We ran r2SCAN+U on Rb3Ba2PuO6 (C2/m) and found that its electrons per atom (filled shells, Rb 4p) is 5.9, its band centre from the valence band top (filled shells, Rb 4p) is -10.85 eV, its electrons per atom (filled shells, Ba 5p) is 5.9, its band centre from the valence band top (filled shells, Ba 5p) is -11.31 eV, its electrons per atom (filled shells, Pu 6d) is 1.7 and its band centre from the valence band top (filled shells, Pu 6d) is -2.56 eV.

We ran r2SCAN meta-GGA on tetragonal Ca$_2$PtCu$_3$Sn$_4$ (No. 115) and found that its electrons per atom (filled shells, Sn 5p) is 3.3 and its band centre from the Fermi level (filled shells, Sn 5p) is -3.03 eV.

We ran r2SCAN meta-GGA on tetragonal La$_2$Ni$_4$ZnP$_3$ (No. 115) and found that its electrons per atom (filled shells, La 5d) is 2.5, its band centre from the Fermi level (filled shells, La 5d) is -3.18 eV, its electrons per atom (filled shells, La 4f) is 0.2, its band centre from the Fermi level (filled shells, La 4f) is -2.16 eV, its electrons per atom (filled shells, Ni 3d) is 8.9 and its band centre from the Fermi level (filled shells, Ni 3d) is -2.09 eV.

We ran r2SCAN meta-GGA on trigonal LiAc(SO$_4$)$_2$ (No. 164) and found that its electrons per atom (filled shells, O 2p) is 4.8 and its band centre from the valence band top (filled shells, O 2p) is -2.91 eV.

We ran r2SCAN meta-GGA on cubic Ta$_6$RhSn (No. 200) and found that its electrons per atom (filled shells, Sn 5p) is 2.9 and its band centre from the Fermi level (filled shells, Sn 5p) is -4.19 eV.

When La3Mg2Bi6 (C2/m) is calculated with r2SCAN+rVV10, the electrons per atom (filled shells, La 5d) is 2.0, the electrons per atom (filled shells, La 4f) is 0.2, the band centre from the Fermi level (filled shells, La 4f) is -1.54 eV, the electrons per atom (filled shells, Bi 6s) is 1.7, the band centre from the Fermi level (filled shells, Bi 6s) is -10.90 eV and the electrons per atom (filled shells, Bi 6p) is 3.7.

We ran r2SCAN meta-GGA on Er5NiPb3 (P63/mcm) and found that its electrons per atom (filled shells, Pb 6p) is 3.1 and its band centre from the Fermi level (filled shells, Pb 6p) is -2.29 eV.

We ran r2SCAN meta-GGA on rhombohedral Pd$_{12}$Au$_6$In (No. 148) and found that its electrons per atom (filled shells, Pd 4d) is 9.4, its band centre from the Fermi level (filled shells, Pd 4d) is -2.16 eV, its electrons per atom (filled shells, Au 5d) is 9.7, its band centre from the Fermi level (filled shells, Au 5d) is -3.97 eV, its electrons per atom (filled shells, In 5s) is 1.1 and its band centre from the Fermi level (filled shells, In 5s) is -6.34 eV.